TlGaTeO6 (space group P-31c) was studied in r²SCAN, where its electron density of states mass equals 0.19 m_e, its effective density of conduction states at 300 K equals 2.1e+18 per cm³, its distance to the next conduction band equals 2.54 eV, its hole mass equals 6.2 m_e, its hole density of states mass equals 19 m_e and its effective density of valence states at 300 K equals 2.1e+21 per cm³.
Within r²SCAN+U, graftonite Fe3(PO4)2 (space group P21/c) is found to have an electron density of states mass of 0.48 m_e, an effective density of conduction states at 300 K of 8.4e+18 per cm³, a distance to the next conduction band of its spin of 0.27 eV, a distance to the conduction bottom of the other spin of 0.04 eV, a hole density of states mass of 17 m_e and an effective density of valence states at 300 K of 1.8e+21 per cm³.
Rb2ThCl8 (space group C2/m) was studied in r²SCAN+rVV10, where its electron density of states mass equals 17 m_e, its effective density of conduction states at 300 K equals 1.7e+21 per cm³, its distance to the next conduction band equals 1.55 eV, its hole mass equals 4.1 m_e, its hole density of states mass equals 3.7 m_e and its effective density of valence states at 300 K equals 1.8e+20 per cm³.
Within r²SCAN+rVV10, C15H21NO2 (space group P-1) is found to have an electron density of states mass of 9.9 m_e, an effective density of conduction states at 300 K of 7.8e+20 per cm³, a distance to the next conduction band of 0.01 eV, a hole mass of 21 m_e, a hole density of states mass of 13 m_e and an effective density of valence states at 300 K of 1.2e+21 per cm³.
C13H22O4 (space group P-1) was studied in r²SCAN+rVV10, where its electron density of states mass equals 2.7 m_e, its effective density of conduction states at 300 K equals 1.1e+20 per cm³, its distance to the next conduction band equals 0.01 eV, its hole mass equals 15 m_e, its hole density of states mass equals 7.2 m_e and its effective density of valence states at 300 K equals 4.8e+20 per cm³.
Within r²SCAN+U, Mn3B7O13F boracite is found to have an electron density of states mass of 0.88 m_e, an effective density of conduction states at 300 K of 2.1e+19 per cm³, a distance to the next conduction band of its spin of 0.75 eV, a hole mass of 21 m_e, a hole density of states mass of 12 m_e and an effective density of valence states at 300 K of 1.1e+21 per cm³.
Within r²SCAN+rVV10, C9H11O3N (space group P1) is found to have an electron density of states mass of 3.9 m_e, an effective density of conduction states at 300 K of 1.9e+20 per cm³, a distance to the next conduction band of 0.19 eV, a hole mass of 13 m_e, a hole density of states mass of 16 m_e and an effective density of valence states at 300 K of 1.6e+21 per cm³.
Within r²SCAN+U+rVV10, FrMnCl3 (space group P63/mmc) is found to have an electron density of states mass of 3.5 m_e, an effective density of conduction states at 300 K of 1.6e+20 per cm³, a distance to the next conduction band of its spin of 0.14 eV, a hole mass of 9.3 m_e, a hole density of states mass of 24 m_e and an effective density of valence states at 300 K of 3e+21 per cm³.
Within r²SCAN, Sr2MgTeO6 (space group C2/m) is found to have an electron density of states mass of 0.45 m_e, an effective density of conduction states at 300 K of 7.6e+18 per cm³, a distance to the next conduction band of 2.79 eV, a hole mass of 1.8 m_e, a hole density of states mass of 5.7 m_e and an effective density of valence states at 300 K of 3.4e+20 per cm³.
Within r²SCAN+rVV10, Cs2NpSnTe4 (space group P2/m) is found to have an electron density of states mass of 6.0 m_e, an effective density of conduction states at 300 K of 3.7e+20 per cm³, a distance to the next conduction band of its spin of 0.02 eV, a hole mass of 0.96 m_e, a hole density of states mass of 1.2 m_e and an effective density of valence states at 300 K of 3.5e+19 per cm³.
Within r²SCAN, Ru2CrSi (space group Fm-3m) is found to have an electron density of states mass of 2.6 m_e, an effective density of conduction states at 300 K of 1.1e+20 per cm³, a distance to the next conduction band of its spin of 0.00 eV, a hole mass of 0.36 m_e, a hole density of states mass of 0.36 m_e and an effective density of valence states at 300 K of 5.5e+18 per cm³.
K2AgCdCl5 (space group Cmc21) was studied in r²SCAN+rVV10, where its electron density of states mass equals 0.43 m_e, its effective density of conduction states at 300 K equals 7.1e+18 per cm³, its distance to the next conduction band equals 0.62 eV, its hole mass equals 3.8 m_e, its hole density of states mass equals 5.0 m_e and its effective density of valence states at 300 K equals 2.8e+20 per cm³.
Within r²SCAN+U, Ca2BiMnO6 (space group Cmc21) is found to have an electron density of states mass of 5.2 m_e, an effective density of conduction states at 300 K of 3e+20 per cm³, a distance to the next conduction band of its spin of 0.00 eV, a distance to the conduction bottom of the other spin of 0.90 eV, a hole mass of 3.5 m_e and a hole density of states mass of 4.6 m_e.
Li3BrCl2 (space group Fdd2) was studied in r²SCAN, where its electron density of states mass equals 0.48 m_e, its effective density of conduction states at 300 K equals 8.4e+18 per cm³, its distance to the next conduction band equals 0.40 eV, its hole mass equals 4.4 m_e, its hole density of states mass equals 4.4 m_e and its effective density of valence states at 300 K equals 2.3e+20 per cm³.
AlPaVO6 (space group P312) was studied in r²SCAN, where its electron density of states mass equals 6.8 m_e, its effective density of conduction states at 300 K equals 4.4e+20 per cm³, its distance to the next conduction band of its spin equals 0.00 eV, its distance to the conduction bottom of the other spin equals 0.55 eV, its hole mass equals 6.7 m_e and its hole density of states mass equals 3.3 m_e.
Cs5H3Br2 (space group C2/m) was studied in r²SCAN+rVV10, where its electron density of states mass equals 2.7 m_e, its effective density of conduction states at 300 K equals 1.1e+20 per cm³, its distance to the next conduction band equals 0.09 eV, its hole mass equals 6.1 m_e, its hole density of states mass equals 6.8 m_e and its effective density of valence states at 300 K equals 4.4e+20 per cm³.
CsHoCoSe3 (space group Cmcm) was studied in r²SCAN+rVV10, where its electron density of states mass equals 6.3 m_e, its effective density of conduction states at 300 K equals 3.9e+20 per cm³, its distance to the next conduction band of its spin equals 0.00 eV, its hole mass equals 0.94 m_e, its hole density of states mass equals 2.4 m_e and its effective density of valence states at 300 K equals 9.2e+19 per cm³.
C12H11Cl2HgNOS (space group P-1) was studied in r²SCAN+rVV10, where its electron density of states mass equals 2.0 m_e, its effective density of conduction states at 300 K equals 7.3e+19 per cm³, its distance to the next conduction band equals 0.14 eV, its hole mass equals 28 m_e, its hole density of states mass equals 12 m_e and its effective density of valence states at 300 K equals 1.1e+21 per cm³.
Within r²SCAN, Ag2BeSiSe4 (space group I-4) is found to have an electron density of states mass of 0.18 m_e, an effective density of conduction states at 300 K of 1.9e+18 per cm³, a distance to the next conduction band of 0.64 eV, a hole mass of 1.1 m_e, a hole density of states mass of 3.1 m_e and an effective density of valence states at 300 K of 1.4e+20 per cm³.
Within r²SCAN, ordered Ba1.5Sr0.5CaWO6 (space group P1) is found to have an electron density of states mass of 1.6 m_e, an effective density of conduction states at 300 K of 5.1e+19 per cm³, a distance to the next conduction band of 0.42 eV, a hole mass of 4.5 m_e, a hole density of states mass of 10 m_e and an effective density of valence states at 300 K of 8e+20 per cm³.
Within r²SCAN+rVV10, MgS (space group Pm-3n) is found to have an electron density of states mass of 0.36 m_e, an effective density of conduction states at 300 K of 5.5e+18 per cm³, a distance to the next conduction band of 1.31 eV, a hole mass of 0.79 m_e, a hole density of states mass of 10 m_e and an effective density of valence states at 300 K of 8.5e+20 per cm³.
Within r²SCAN, HfTa(PO4)3 (space group R3c) is found to have an electron density of states mass of 6.9 m_e, an effective density of conduction states at 300 K of 4.6e+20 per cm³, a distance to the next conduction band of 0.00 eV, a hole mass of 6.5 m_e, a hole density of states mass of 15 m_e and an effective density of valence states at 300 K of 1.4e+21 per cm³.
Cs3InAs2 (space group Ibam) was studied in r²SCAN+rVV10, where its electron density of states mass equals 0.21 m_e, its effective density of conduction states at 300 K equals 2.4e+18 per cm³, its distance to the next conduction band equals 0.80 eV, its hole mass equals 1.9 m_e, its hole density of states mass equals 3.1 m_e and its effective density of valence states at 300 K equals 1.4e+20 per cm³.
Within r²SCAN+U, RaCrF6 (space group C2/m) is found to have an electron density of states mass of 11 m_e, an effective density of conduction states at 300 K of 9.1e+20 per cm³, a distance to the next conduction band of its spin of 2.50 eV, a distance to the conduction bottom of the other spin of 1.49 eV, a hole mass of 7.9 m_e and a hole density of states mass of 5.1 m_e.